Q: What does r2SCAN+D3(BJ) give for a two-dimensional (2D) nanosheet of GaInTe<sub>2</sub> [#164] (3 layers) (remark: doubtful)?
A: The conduction band minimum below the vacuum level is 4.19 eV.

Q: What does HSE06 give for the (11-20) surface of Cd2Hg2SSe3 [P3m1] (4.3 Å film)?
A: The calculated band gap E<sub>g</sub> is 2.64 eV.

Q: What does r2SCAN give for Li6Nb2PO6 [P1] (middle pair) (remark: doubtful: the moment doesn't fit the electron count, so bands are partly filled on this k-mesh)?
A: The net magnetic moment of the simulation cell (spin only) is 0.667 Bohr magnetons and the largest single-site spin moment (m<sub>max</sub>) is 0.170 Bohr magnetons.

Task: estimate the r2SCAN result for niobium replacing gallium (Nb<sub>Ga</sub>) in alpha-GaCuO<sub>2</sub> (25% Nb) (remark: doubtful: the moment doesn't fit the electron count, so bands are partly filled on this k-mesh).
Answer: net magnetic moment of the simulation cell (spin only) 1.823 Bohr magnetons and largest single-site spin moment (m<sub>max</sub>) 1.253 Bohr magnetons

Q: What does HSEsol give for a neutral lutetium antisite on the barium site (Lu<sub>Ba</sub>) in double perovskite IrLuBa<sub>2</sub>O<sub>6</sub> (30-atom cell)?
A: The net magnetic moment of the simulation cell (spin only) is 5 Bohr magnetons and the largest single-site spin moment (m<sub>max</sub>) is 0.983 Bohr magnetons.

Task: estimate the PET-OMat-S (machine-learned potential) result for MnTi<sub>3</sub>O<sub>8</sub> [#8].
Answer: Hill shear modulus 63.59 GPa, VRH Young's modulus 169.5 GPa, highest zone-center phonon frequency of the computed cell 833.2 cm-1, ν<sub>H</sub> 0.333, longitudinal sound velocity v<sub>l</sub> (polycrystalline) 8.209 km/s and isotropic aggregate V<sub>S</sub> 4.109 km/s

Q: What does HSE06 give for a neutral Zn vacancy (next to 4 Al and 8 Zn) in Zn7Al [C2/m] (32-atom cell, Al-rich) (remark: doubtful: it includes the strain energy of another functional's geometry)?
A: The formation enthalpy is 0.26 eV.

Task: estimate the PBEsol result for Zn<sub>2</sub>HgMg<sub>2</sub>Se<sub>5</sub> [#160].
Answer: minimum optical phonon frequency ω<sub>min</sub> at the Γ point (imaginary modes negative) 20.61 cm-1

Q: What does optB88-vdW give for Ge substituting for Sb in ScHfSb [P4/nmm] (1 in 8)?
A: The N(E) within ~0.4 eV of E<sub>F</sub> is 0.818 states/eV per atom.

Task: estimate the PBEsol result for lithium replacing silver (Li<sub>Ag</sub>) in AgAuTiMg [#216] (1 in 8).
Answer: N(E) within ~0.4 eV of E<sub>F</sub> 0.605 states/eV per atom

Q: What does r2SCAN+rVV10 give for the (001) surface of cotunnite-type MnF2 [Pnma] (3.4 Å film) (remark: not the ground state)?
A: The largest single-site spin moment (m<sub>max</sub>) is 4.413 Bohr magnetons.

Q: What does r2SCAN give for AgNa<sub>3</sub>Ra<sub>2</sub>Si<sub>2</sub>S<sub>8</sub> [#3]?
A: The mean atomic volume is 24.8 A^3/atom.

Q: What does r2SCAN give for a neutral palladium vacancy defect (Vac<sub>Pd</sub>) in In<sub>2</sub>Cu<sub>3</sub>PdZr<sub>2</sub> [#115] (32-atom cell)?
A: The average outward displacement of the defect's nearest neighbors is -0.089 Å and the maximum host-atom displacement Δr<sub>max</sub> is 0.118 Å.

Q: What does r2SCAN give for a neutral oxygen interstitial (O<sub>i</sub>) in Au<sub>2</sub>LaGe<sub>2</sub> [#129] (40-atom cell)?
A: The maximum host-atom displacement Δr<sub>max</sub> is 0.687 Å.

Q: What does r2SCAN+rVV10 give for germanium replacing boron (Ge<sub>B</sub>) (site 1 of 6) in B<sub>8</sub>N<sub>3</sub>P<sub>4</sub>As [#25] (1 in 32)?
A: The substitution energy is 2.82 eV.

Task: estimate the vdW-DF2 result for the TiBaO<sub>3</sub> (001) surface [#11] (6.3 Å film).
Answer: conduction band minimum below the vacuum level 2.06 eV
In the lab, TiBaO3 (P4mm) shows an electron affinity of 3.82 eV.

Task: estimate the SCAN+rVV10 result for selenium replacing sulfur (Se<sub>S</sub>) (site 3 of 4) in HgCd<sub>5</sub>S<sub>4</sub>Te<sub>2</sub> [#1] (1 in 16).
Answer: calculated electronic gap between occupied and empty levels 0.199 eV

Q: What does r2SCAN+rVV10+SOC give for germanium replacing aluminum (Ge<sub>Al</sub>) (9-fold site) in Al<sub>5</sub>NiLa<sub>3</sub> [#157] (1 in 15)?
A: The N(E) within ~0.4 eV of E<sub>F</sub> is 0.586 states/eV per atom.

Task: estimate the PBEsol result for Cu<sub>5</sub>Pt<sub>2</sub>Rh [#139].
Answer: N(E) within ~0.4 eV of E<sub>F</sub> 0.843 states/eV per atom

Q: What does PET-OMat-S (machine-learned potential) give for the (110) surface of LaYGa2 [P4/mmm] (10.2 Å film)?
A: The surface formation energy is 0.85 J m⁻².

Q: What does HSEsol give for a neutral Mg-on-Y antisite in Mg2YSnN [P4/mmm] (30-atom cell)?
A: The N(E) within ~0.4 eV of E<sub>F</sub> is 0.104 states/eV per atom.

Task: estimate the PBEsol+D3 result for GaIn<sub>2</sub>AlPAs<sub>3</sub> [#8] (remark: doubtful: it includes the strain energy of another functional's geometry).
Answer: formation energy from the elements -0.28 eV per atom

Q: What does HISS give for a sheet of MgVI4 [P2/m] (1 layer)?
A: The calculated band gap E<sub>g</sub> is 4.51 eV.

Q: What does WC give for Cd<sub>4</sub>At<sub>7</sub>Cl [#1] (remark: doubtful: it includes the strain energy of another functional's geometry)?
A: The excess enthalpy over a mechanical mixture of I-42d CdAt<sub>2</sub> and I-42d CdCl<sub>2</sub> is 3.383 meV atom⁻¹.

Q: What does WC give for gallium replacing aluminum (Ga<sub>Al</sub>) (site 2 of 4) in Al<sub>8</sub>NbHf<sub>3</sub> [#8] (1 in 24)?
A: The N(E) within ~0.4 eV of E<sub>F</sub> is 0.418 states/eV per atom.

Q: What does r2SCAN give for silicon replacing indium (Si<sub>In</sub>) (site 2 of 2) in Al<sub>2</sub>In<sub>3</sub>As<sub>5</sub> [#119] (1 in 9)?
A: The substitution energy is 1.65 eV.

Task: estimate the r2SCAN result for a neutral native scandium interstitial (Sc<sub>i</sub>) in Sc<sub>2</sub>Te<sub>3</sub> [#12] (30-atom cell).
Answer: calculated width of the largest electronic gap close to E<sub>F</sub> 0.269 eV and calculated electronic gap between occupied and empty levels 0.000 eV

Q: What does rev-vdW-DF2 give for the PtV<sub>3</sub>N (100) surface [#12] (17.6 Å film)?
A: The vacuum work function is 4.98 eV.

Task: estimate the optB86b-vdW result for Sb substituting for Ta in TaSi2 [P3212] (1 in 9).
Answer: N(E) within ~0.4 eV of E<sub>F</sub> 0.312 states/eV per atom

Q: What does HISS give for gallium replacing iridium (Ga<sub>Ir</sub>) in A15 IrNb<sub>3</sub> (25% Ga)?
A: The N(E) within ~0.4 eV of E<sub>F</sub> is 0.573 states/eV per atom.

Q: What does PET-OMat-S (machine-learned potential) give for NiNbZr<sub>7</sub> [#42] (remark: doubtful: it relaxed to a cell whose proportions differ from the given one's by over 8%)?
A: The formation energy from the elements is 0.04 eV per atom.

Task: estimate the TM result for KSbSSe [Cm] (remark: doubtful: it includes the strain energy of another functional's geometry).
Answer: formation energy from the elements -0.74 eV per atom